DFT results

formula & system & theory & remark & result \\
\hline
wurtzite GaN with Sc on 8.33% of the cation sites & stress-free, one quasi-random Ga44Sc4N48 cell, single domain & DFT (PBEsol) & not checked against measurements & elastic constant C11 320 GPa; elastic constant C12 131 GPa; elastic constant C13 103 GPa; elastic constant C33 335 GPa; elastic constant C44 85 GPa \\
vacancy-compensated Mn-doped Pca2₁ Hf$_{0.5}$Zr$_{0.5}$O$_2$, Mn on 3.12% of cation sites and vacancies on 1.56% of O sites & σ = 0, Zr$_{16}$Hf$_{15}$MnO$_{63}$ SQS (one configuration), monodomain, direction 1 = longest axis, direction 3 = +P defined from the fluorite structure & r2SCAN meta-GGA & not checked against measurements & elastic constant C11 356 GPa; elastic constant C22 386 GPa; elastic constant C33 387 GPa; elastic constant C23 127 GPa; elastic constant C13 107 GPa; elastic constant C12 137 GPa \\